Simulation summary

| compound | case | theory | lowest Wiberg bond order from Zr to the ligand's O | highest Wiberg bond order from Zr to the ligand's O | lowest Wiberg bond order from Zr to hydroxide | highest Wiberg bond order from Zr to hydroxide | lowest Wiberg bond order from Zr to water | highest Wiberg bond order from Zr to water |
|---|---|---|---|---|---|---|---|---|
| [Zr(SO$_3$)(OH)$_2$(H$_2$O)$_4$] in aqueous solution | dodecahedral, singlet, ligand bound by 2 O; ligand, in any protonation state: sulfite | ωB97M-V/SMD//B3LYP-D4 with no outer waters | 0.44 | 0.49 | 0.75 | 0.80 | 0.27 | 0.30 |